Pb on Se's site in free-standing monolayer 2H-MoSe2; HSE06 (remark: such sites, shapes and spins missed their lab check); net spin moment (charge +1): 1 μB; distance from the Pb atom to its nearest neighbour, Mo (charge +1): 3.14 Å; Bader charge of the Pb atom (charge +1): 0.64 e; net spin moment (charge 0): 2 μB; distance from the Pb atom to its nearest neighbour, Mo (charge 0): 3.06 Å; Bader charge of the Pb atom (charge 0): 0.52 e
Al_Si near the Si₃N₄/Al₀.₂₅Ga₀.₇₅N heterointerface on the polar faces, 2.6 Å into the a-Si₃N₄ layer from interface 1 with the (0001) metal face of Al₀.₂₅Ga₀.₇₅N, bonded to 4 N; HSE06 (remark: one site in one model; the defect moves or rebonds away from this site); net spin moment (charge state +2): 1 μB; length of the Al atom's shortest bond, to H (charge state +2): 1.688 Å; intrinsic atomic orbital (IAO) charge of the Al atom (charge state +2): 0.99 e; largest Hirshfeld spin of one atom, on N (charge state +2): 0.46 μB